Calculated properties

r²SCAN molecular dynamics predicts that the recoil ejection of MoCl2 from the surface of clean Mo(110) surface after addition of 4.8 Cl/nm² (MoCl2 incl. shared ligands, outward surface-normal recoil of 9.885 eV (one trajectory), 10 Mo-Mo and 4 Cl-Mo surface bonds, Mo 1.82 Å below the top atom, 0.84 nm² cell, 0 K) has a maximum restoring force on MoCl2 of 4.85 eV/Å, a vertical displacement of MoCl2 at maximum force of 0.860 Å, an emission angle θ with respect to the surface normal as the MoCl2 comes clear of 13 °, a parallel kinetic energy E_∥ of MoCl2 on clearing the surface of 0.02 eV, an internal (rotational + vibrational) kinetic energy of the ejected MoCl2 as it comes clear of 0.30 eV and an instantaneous kinetic energy of the substrate atoms as the MoCl2 breaks clear of 0.62 eV.